With r²SCAN, we obtain for an O atom (neighbours Ga at 1.82 Å (which has 4 O), Zn at 1.94 Å (4 O), In at 2.13 Å (4 O); 2.93 Å from the defect) at an O vacancy holding one H (charge -1; as H on metal; the missing O was bonded to 1 In and 2 Ga; nearest metals Ga at 1.6 Å, In at 2.1 Å, Ga at 2.5 Å, Zn at 3.4 Å and In at 3.5 Å) in reduced-density amorphous InGaZnO4 (ρ = 5.53 g cm⁻³) (remark: such values missed their lab check; a learned potential made the glass; metals trap two of the electrons, and in HSE06 such forms are almost never as stable as charge +1; includes a lasting rearrangement of the glass) a ¹⁷O NMR quadrupolar coupling parameter C_Q of 5.87 MHz and an EFG asymmetry parameter η of 0.39.
With r²SCAN, we obtain for an O atom (bonded to 3 In and 1 Zn; 2.98 Å from the defect) at interstitial H (charge -1; as H on metal; nearest metals In at 1.8 Å, Zn at 2.0 Å, In at 2.8 Å, In at 2.9 Å and Ga at 2.9 Å) in amorphous mixed oxide of indium, gallium and zinc in the atomic proportions 2:1:1 (remark: such values missed their lab check; a learned potential made the glass; usually not the lowest form at this charge) a ¹⁷O NMR quadrupolar coupling parameter C_Q of 2.68 MHz and an EFG asymmetry parameter η of 0.83.
Calculations on an O atom (bonded to 3 In and 1 Ga at 1.91 to 2.47 Å) in amorphous mixed oxide of indium, gallium and zinc in the atomic proportions 10:1:1 (defect-free, melt-quenched sample 2) with r²SCAN (remark: such values missed their lab check; a learned potential made the glass) yield a ¹⁷O NMR quadrupolar coupling parameter C_Q of 2.37 MHz and an EFG asymmetry parameter η of 0.74.
With LAK on r2SCAN geometries, we obtain for an O atom (bonded to 4 In; 2.65 Å from the defect) at interstitial H (charge +1; as a hydroxyl; nearest metals In at 2.5 Å, In at 2.5 Å, In at 3.0 Å, In at 3.0 Å and In at 3.0 Å) in amorphous In-Ga-Zn oxide (In:Ga:Zn = 5:1:3) (remark: such values missed their lab check; a learned potential made the glass) a ¹⁷O NMR quadrupolar coupling parameter C_Q of 2.88 MHz.